Simulation summary

| Formula | Space group | System | Method | Remark | Hole mass (harmonic mean over directions) [m_e] |
|---|---|---|---|---|---|
| hexagonal La2O3 | P-3m1 | +2% uniaxial strain along [11-20], other dimensions held | WC | doubtful | 1.859 |